First-principles data

| Formula | Symmetry | Functional | Result |
|---|---|---|---|
| Sb4As3 | R-3m | r²SCAN+rVV10 | current spin polarization (I_maj − I_min)/(I_maj + I_min) 0.00 %; RMS Fermi velocity v_F,rms 6.81 10⁵ m/s; ħω_p (minimum over directions) 2.01 eV; resistivity–MFP product 83.7 10⁻¹⁶ Ω m²; ρλ along the best axis 75.2 10⁻¹⁶ Ω m²; ρλ along the worst axis 88.8 10⁻¹⁶ Ω m² |
| OsBa3N3 | P6_3/m | DFT-r2SCAN | volumetric mass density 6.58 g/cc; energy relative to the most stable decomposition products -104 meV atom⁻¹; cohesion energy 4.79 eV atom⁻¹ |